Calculated properties

m-HfO2, N incorporated on the O sublattice paired with S incorporated on the O sublattice, charge +1, on the O site with 3 Hf at 2.04 to 2.14 Å, atom: S with 1 N at 1.72 Å and 5 Hf at 2.42 to 3.27 Å, part of the defect / HSE06 ΔSCF on r²SCAN geometries (remark: such values missed their lab check, which had only other elements) / ΔEB(S 2p) relative to S_O (q = 0) 2.14 eV
α-quartz SiO2, N incorporated on the O sublattice paired with S incorporated on the O sublattice, charge -1, atom: S with 2 Si at 2.05 to 2.14 Å, part of the defect / HSE06 ΔSCF on r²SCAN geometries (remark: such values missed their lab check, which had only other elements) / ΔEB(S 2p) relative to S_O (q = 0) -1.36 eV
diamond cubic Si (Fd-3m), Ge on Si's site next to S on Si's site, charge 0, atom: S with 3 Si at 2.36 to 2.39 Å and 1 Ge at 2.77 Å, part of the defect / PBEsol ΔSCF on r²SCAN geometries (remark: such values missed their lab check, which had only other elements; one k-point can split like atoms by about 0.3 eV; less sure, as charge may have moved towards the hole) / ΔEB(S 2p) relative to S_Si (q = 0) -0.08 eV